crystal & symmetry & system & theory & remark & result \\
\hline
α-cristobalite SiO2(101) with 4.9 single silanols per nm² & - & Sb atom (in C8H24GeO2SbSi2; bonded to Ge and 2 Si) of the adsorbed product of the step O-Ge(OMe)3* + Sb(SiMe3)3 → O-Ge(OMe)2(Sb(SiMe3)2)* + SiMe3(OMe) (earlier: Ge(OMe)4 binds at O-H and loses OMe as MeOH), coverage 0.61 per nm² & PBEsol ΔSCF on r2SCAN+rVV10 geometries & not checked against measurements; the product may have lower forms; less sure, as electrons probably drifted into a level that the hole pulls down & core-level Sb 3d5/2 binding-energy shift (relative to Sb bonded to 3 Si in gaseous Sb(SiMe3)3) 1.02 eV \\
4H-silicon carbide & - & pair made of aluminum incorporated on the silicon sublattice and vanadium incorporated on the silicon sublattice, 4H polytype, charge -1, spin 1/2, on the hexagonal site of Si and the quasi-cubic site of Si, about Cs symmetry, nucleus: V with 4 C at 1.92 to 1.98 Å, part of the defect and with the most spin & DD-PBE0 on HSE06 geometries & - & ∫(ρ↑ − ρ↓) dV over the atom's Voronoi cell 0.983 electrons \\
adsorbate-free Ru(0001) & - & band of the symmetric Ru-O stretch of O bonded to two Ru (one mode per cell) at the reacting site after the step RuO4 → RuO3* + O*, slab model with a cell area of 1.0 nm² & PBEsol & not checked against measurements; the product may have lower forms & infrared intensity I⊥ (per cell, field perpendicular to the surface plane) 4.5 km/mol \\
cubic iridium & #225 & F atom adsorption on the (111) surface, unreconstructed vicinal (332), close-packed B-type steps (triangular microfacet), terrace width 12.5 Å, one F per 8.1 Å of step length, F at a step site bound to 2 step-edge Ir & PBEsol & not checked against measurements; on a coarse k-mesh; may be a saddle & E − E(most stable step site) 0.16 eV \\
subsurface fluorine occupying an interstitial position in Si-terminated tetragonal MoSi₂(112) & - & fluorine overlayer of 9.7 atoms/nm² (8 per cell), most loosely bound atom at its most stable interstitial site 2.15–4.3 Å deep, others left adsorbed & rev-vdW-DF2 & a whole plane shifted sideways, so it may depend on the slab's size & maximum host displacement Δr_max due to all F atoms in the cell 1.42 Å; E_strain of the host lattice (whole cell, due to all F atoms) 5.87 eV \\
F-terminated bixbyite In₂O₃(111) (3.4 F nm⁻²) & - & ligand transfer F* + Hacac → acac* + HF, which hands acac to a top In atom (originally bonded to 3 O and 3 F), in-plane supercell area: 1.78 nm2 & rev-vdW-DF2//r2SCAN+rVV10 & not checked against measurements & ΔE of the deepest bound state found vs. the separated reactants -1.08 eV \\
(001)-oriented polar orthorhombic Hf₀.₅Zr₀.₅O₂ (space group Pca2_1) between short-circuited tantalum-terminated TaN(111) electrodes & - & 8 cation planes, ordered alloy model, TaN in the rock-salt structure strained to fit the film, abrupt interfaces with a single polar domain, P counted from cubic fluorite, 1/2 O taken out for each outermost cation at the top interface, polarized away from the top interface & LDA on r2SCAN+rVV10 geometries & not checked against measurements; an electrode reconstructed & normal component of the electric field within the film (negative if directed against the polarisation) 3.0 MV/cm \\
surface obtained by adding 13.5 F atoms per nm² to pristine Si(100) with tilted dimers in p(2×2) order & - & one impact of a neutral 25 eV Kr atom, θ = 0° from the surface normal, impact parameter b = 0.72 Å (F, height 1.0 Å) and 1.81 Å (Si, depth 0.2 Å), T_slab = 0 K, depth = 0 at the topmost host atom, negative above & r2SCAN molecular dynamics & the total energy wasn't well conserved; one trajectory, not a mean & E_kin of the projectile at 1.3 fs 25.01 eV; E_kin of the projectile at 9.8 fs 24.90 eV; E_kin of the projectile at 18.5 fs 23.58 eV; E_kin of the projectile at 27.7 fs 17.15 eV; E_kin of the projectile at 29.8 fs 15.26 eV; E_kin of the projectile at 40.2 fs 9.09 eV \\
a Si dangling bond (backed by two N and one O) near the interface of SiO2 on Si3N4 & - & 0.7 Å into the amorphous Si3N4 from interface 2, total charge +1, reaction: Si-H → bare Si + H on a nearby anion & r2SCAN + transition-state theory with a kT/h prefactor & one path at one site in one model; not checked against measurements & base-10 logarithm of the reverse rate constant (s⁻¹) including zero-point energy at 125 °C -15.3; base-10 logarithm of the reverse rate constant (s⁻¹) including zero-point energy at 400 °C -3.6 \\
bare, unpassivated (110) In₀.₅Ga₀.₅As & - & surface As atom (bonded to 2 In, and to O of the adsorbate; 0.2 Å above the adsorbate-free surface's top heavy atom) beside adsorbed atomic O, adsorbate coverage of 0.69 per nm² & r2SCAN ΔSCF on r2SCAN+rVV10 geometries & its lab check passed, but had no case like this; the alloy is an ordered stand-in; a bond of the surface opens & As 3d5/2 CLS relative to the substrate component 0.64 eV; initial-state component of the As 3d5/2 binding energy shift with respect to the substrate line 0.43 eV; As 3d5/2 XPS shift due to final-state effects, measured from the substrate's own peak 0.21 eV \\
non-crystalline In-Ga oxide of metal composition In:Ga = 3:1 & - & In atom (bonded to 6 O; 2.99 Å from the defect) at interstitial H (charge -1; as a hydroxyl; nearest metals In at 2.6 Å, In at 2.6 Å, In at 3.0 Å, In at 3.0 Å and Ga at 3.2 Å) & HSE06 on r2SCAN geometries & such values missed their lab check, which had only other elements; a learned potential made the glass; it may ionize in a larger cell; metals trap two of the electrons, and in HSE06 such forms are almost never as stable as charge +1; includes a lasting rearrangement of the glass & ¹¹⁵In quadrupolar coupling constant C_Q -333 MHz \\
gas-phase reaction CoCp(CO)2 + Si(OH)(OSiH3)3 → Co(OH)(CO)2 + Si(OSiH3)3(cyclo[CHCHCHCHCH]) & - & second reactant: a molecular model of a lone silanol; surface modeled: silica & ωB97M-V//ωB97X-D3(BJ) & not checked against measurements & ΔHr(T = 298 K) 213.8 kJ/mol; ΔG_rxn (100 °C, 1 bar) 205.2 kJ/mol; ΔG_rxn (200 °C, 1 bar) 202.5 kJ/mol; ΔG_rxn (300 °C, 1 bar) 199.5 kJ/mol; ΔG_rxn (400 °C, 1 bar) 196.5 kJ/mol \\